## C12H14CdN4O7S (space group Cc)
r2SCAN+rVV10 results
minimum Cd–N interatomic distance: 2.30 Å

## PtSiBi (space group C2/m)
DFT-r2SCAN results
minimum Pt–Si interatomic distance: 2.40 Å
minimum Pt–Bi interatomic distance: 2.85 Å